formula & space group & method & result \\
\hline
La2Ni4ZnSi3 & P-4m2 & r²SCAN & atomic volume 16.3 A^3/atom \\
monoclinic Ba$_{2}$PtAu$_{6}$Bi & C2/m & r²SCAN & ρλ along the worst axis 43.7 ×10⁻¹⁶ Ω m² \\
monoclinic AgCuAlF$_{6}$ & C2/c & r2SCAN+U & number of 4d electrons per silver atom in filled states 10; occupied Ag 4d band center relative to the valence band maximum -0.65 eV; number of 3d electrons per copper atom in filled states 9.1; occupied Cu 3d band center relative to the valence band maximum -4.32 eV; number of 3p electrons per aluminum atom in filled states 0.5; occupied Al 3p band center relative to the valence band maximum -5.77 eV \\
tetragonal CuFeBr$_{4}$ & I$\bar{4}$ & r2SCAN+U+rVV10 & basal-plane hole effective mass 5.8 m_0; hole effective mass along c 7.6 m_0 \\
tetragonal Fr$_{4}$Tl$_{5}$As & I4 & r²SCAN & closest Tl–As contact distance 2.89 Å; NN Tl–Tl separation 3.04 Å; closest Fr–Tl contact distance 3.97 Å \\
orthorhombic PdAg & Pmmn & r²SCAN & number of 4d electrons per palladium atom in filled states 9.5; normalized first moment of the occupied Pd 4d projected density of states about E$_{F}$ -2.02 eV; number of 4d electrons per silver atom in filled states 9.9; normalized first moment of the occupied Ag 4d projected density of states about E$_{F}$ -4.35 eV \\
monoclinic ULi2Cs2S4 & C2/m, #12 & r2SCAN+rVV10 shifted to the HSE06 gap & refractive index at 589 nm at 3° to the c axis 2.04; index of refraction at 589 nm approximately perpendicular to the bc-plane 2.11; refractive index for 589 nm light polarised parallel to the b-axis 2.25 \\
LaCu4P3 & P4/mmm & r²SCAN & ΔH$_{f}$ -0.56 eV atom⁻¹ \\